Al2BaCaIn2Te8 (P422), under biaxial strain of -3% in the (001) plane, other dimensions fixed by DD-PBE0+SOC => computed smallest direct gap 1.397 eV
MgCdZn2TeSe3 (Cm), +1.5% shear strain between [010] and [001] by LDA => computed smallest direct gap 1.026 eV
F2MgSSr (P4mm) by r2SCAN => computed smallest direct gap 3.977 eV
C4HfSiTi2 (P3m1), +1.6% isotropic strain within the (0001) plane by r2SCAN => computed smallest direct gap 1.204 eV
FH2K3 (I4/mmm) by DD-r2SCANH => computed smallest direct gap 7.297 eV
B3GaInP5 (Cm) by TASK => computed smallest direct gap 0.937 eV
Al6Si5 (R-3c), -1.6% biaxial strain in the (0001) plane by WC => computed smallest direct gap 0.818 eV
Br6Na2SnSr (R3) by HSE06 => computed smallest direct gap 4.256 eV